* Ti$_{3}$Sn$_{7}$O$_{20}$ (space group Cmmm), vacant titanium site (VTi), 2a position with (x, y, z) = (0, 0, 0): r2SCAN with HSE06 band edges (remark: further charges may be stable) emission width at 300 K (electron capture at charge -3) 0.60 eV
* marcasite-type RuTe$_{2}$, substitutional oxygen on the tellurium site (OTe): r2SCAN with HSE06 band edges (remark: further charges may be stable) transition level above valence band (0/-2) 0.97 eV, transition level below conduction band (0/-2) 0.11 eV
* ordered Ba$_{1.5}$Sr$_{0.5}$ZnWO$_{6}$ (space group R3m), substitutional lanthanum on the strontium site (LaSr), in the growth limit that most favours this defect: r2SCAN with HSE06 band edges (remark: further charges may be stable) formation energy with Fermi level at valence band top (charge +1) -2.96 eV, formation energy with Fermi level at valence band top (charge 0) 0.84 eV
* ordered InAs$_{0.875}$P$_{0.125}$ (space group F-43m), substitutional tin on the indium site (SnIn), Wyckoff position 16e at (0.13, 0.13, 0.13): r2SCAN+rVV10 with HSE06 band edges (remark: further charges may be stable) transition level above valence band (+1/0) 0.53 eV, transition level below conduction band (+1/0) 0.00 eV
* double perovskite La$_{2}$ZnTiO$_{6}$, substitutional lithium on the zinc site (LiZn): r2SCAN with HSE06 band edges transition level above valence band (+1/-1) 0.40 eV, transition level below conduction band (+1/-1) 4.29 eV
* CaF$_{2}$ (space group Fm-3m), vacancy-hydrogen pair (Vac$_{Ca}$–H$_{i}$): PBE0 (remark: the host may rearrange around v_Ca–H_i(+1); the host may rearrange around v_Ca(0)) binding energy (positive if they attract) (v_Ca(0) + H_i(+1) → v_Ca–H_i(+1)) 1.35 eV
* ordered Mg$_{0.75}$Zn$_{0.25}$O(010) (space group Cm), Mg$_{3}$ZnO$_{4}$-terminated, with Mg$_{3}$ZnO$_{4}$ beneath: r2SCAN outer atoms move out from slab middle (Mg) -0.12 Å, outer atoms move out from slab middle (Zn) -0.28 Å, outer atoms move out from slab middle (O) -0.02 Å
* lacunar spinel GaTi$_{4}$S$_{8}$(110), terminated by S (out of TiS), with a half layer of S, Ti (out of TiS), GaTi$_{2}$S$_{4}$, TiS, 2 S, TiS and GaTi$_{2}$S$_{4}$ beneath: r2SCAN outer atoms move out from slab middle (S) 0.02 Å
* TlFe$_{2}$S$_{2}$(011) (space group Cmcm), S-terminated, with S and Tl$_{2}$Fe$_{4}$ beneath: r2SCAN tensile surface stress averaged over directions 0.3 N/m
* thiospinel NiRh$_{2}$S$_{4}$(110), terminated by Rh$_{0.25}$S$_{0.5}$ (out of RhS$_{2}$), with NiRhS$_{2}$ beneath and, on the other side, terminated by Rh$_{0.75}$S$_{1.5}$ (out of RhS$_{2}$), with NiRhS$_{2}$ beneath: r2SCAN mean surface energy 1.09 J/m², mean tensile surface stress averaged over directions 0.6 N/m
* beta-InSe, substitutional nitrogen on the selenium site (NSe): r2SCAN+rVV10 with HSE06 band edges transition level above valence band (0/-1) 0.40 eV, transition level below conduction band (0/-1) 0.80 eV
* NbIr(101) (space group Pmma), Ir-terminated, with Nb beneath: r2SCAN outer atoms move out from slab middle (Ir) -0.20 Å
* 4H-SiC, sulfur-nitrogen pair (S$_{C}$–N$_{i}$): r2SCAN (remark: N_i can rearrange into a lower defect) binding energy (positive if they attract) (S_C(+2) + N_i(-1) → S_C–N_i(+1)) 1.14 eV, binding energy (positive if they attract) (S_C(0) + N_i(-1) → S_C–N_i(-1)) 0.81 eV
* YIrO$_{4}$(10-1) (space group P2$_{1}$/c), terminated by a half layer of O, with a half layer of O and O beneath, from the bulk band edges: HSE06 electron affinity 5.0 eV
* LiCa2C3H (space group P4/mbm): r2SCAN with HSE06 band edges p type limit above valence band 0.02 eV, n type limit below conduction band 0.36 eV
* BiI$_{3}$ (space group P-31m), interstitial iodine (I$_{i}$): r2SCAN+rVV10 with HSE06 band edges emission width at 300 K (hole capture at charge -1) 0.41 eV